Computed values

Crystal, Symmetry, Case, Theory, Remark, Mean electron mass [electron masses], observed
TiSiC2, Cm, at 3 GPa, r²SCAN, doubtful, 4.93, -
NaAgH2S2, Pccm, -, mBJ, -, 0.49, -
Pb6SSe3Te2, Pm, +3% uniaxial strain along [001], LAK, doubtful, 0.18, -
rhombohedral BaTiO3, R3m, -, GLLB-SC, -, 1.60, "BaTiO3 (phase not stated): electron mass 10 m_e (smallest effective mass, slightly oxygen-deficient)"
ordered W0.5Mo0.5SeTe, P3m1, "-1.5% biaxial strain in the (0001) plane, other dimensions held", PBE+rVV10L, "doubtful: the k-points may have missed a band edge, or a crossing of bands", 0.42, -
ordered Sn0.25Ge0.25Si0.5O2, C2, +1.2% biaxial strain in the (001) plane, PBEsol, -, 0.61, -
Cd3HgZn2Se6, Cm, -, r²SCAN, -, 0.08, -
ZrOS, I-4m2, -, BLYP, doubtful: the gap is so narrow that the bands may be inverted, 0.19, -
ScInGa2O6, R3, at 3 GPa, PBEsol, -, 0.29, -
Lu2LaAlO6, I4/m, -, PBEsol, -, 0.34, -
KScTi2O6, Pmm2, -, r²SCAN, doubtful, 1.48, -
K2GaBO4, F-43m, -, PBEsol, -, 0.43, -
alpha-SnCN2H5I3, Amm2, +3% uniaxial strain along [010], LDA, -, 0.09, -
Ga3ScO6, R32, -, PBE, -, 0.31, -
ordered In0.5Ga0.5Te, -, 2D sheet, PBEsol+D3, -, 0.13, -
ordered Ga0.6Al0.4P, R3m, -, LDA, -, 0.35, -
Mg4NPCl2, I-4m2, -, r2SCAN+D3(BJ), -, 0.27, -
ordered In0.5Ga0.5AlO3, R3, -, r²SCAN, -, 0.33, -
AlGaO3, R3c, -0.5% uniaxial strain along [0001], LDA, -, 0.35, -
LiLa2RuO6, P21/c, "-2.25% biaxial strain in the (010) plane, other dimensions held", PBE, doubtful: the gap is so narrow that the bands may be inverted, 1.42, -
Cd2ZnCl6, P-3m1, -, PBE, -, 0.70, -
ordered Sr0.5Ca0.5HfO3, I-42m, -, r²SCAN, -, 0.79, -
Ba2SrTi3O9, Pm, -2.4% biaxial strain in the (001) plane, r²SCAN, -, 0.65, -
Sr2HfSnO6, I4/m, -, PBEsol, -, 0.37, -